Calculated properties

Formula; Case; Method; Remark; Result
dissociative electron attachment to gas-phase Co(CO)2(NO)(OH2) producing Co(CO)2(NO)⁻ and H2O; -; ωB97M-V//ωB97X-D3(BJ); "not checked against measurements; spin-contaminated"; thermodynamic threshold (T = 0 K) -1.02 eV
the gas-phase oxidative addition Rh(acac)(CO) + NH3 → RhH(acac)(NH2)(CO); acac: acetylacetonate; transition-state theory with Eckart tunneling on PW6B95-D3(BJ)//ωB97X-D3(BJ); "the same calculation in ωB97M-V missed its lab check on rates; may be far slower at low pressure; the pair may be trapped as a complex"; "log10 k at 100 °C (high-pressure limit, k in cm³ molecule⁻¹ s⁻¹) -15.0; log10 k at 200 °C (high-pressure limit, k in cm³ molecule⁻¹ s⁻¹) -14.7; log10 k at 300 °C (high-pressure limit, k in cm³ molecule⁻¹ s⁻¹) -14.5; log10 k at 400 °C (high-pressure limit, k in cm³ molecule⁻¹ s⁻¹) -14.3"